Calculated properties

| Compound | Space group | Theory | Highest ⁹³Nb NQR frequency [MHz] |
|---|---|---|---|
| NbTi8 | P6/mmm | r2SCAN+rVV10 | 0.57 |
| C4NbTi3 | Cmmm | r2SCAN+rVV10 | 0.99 |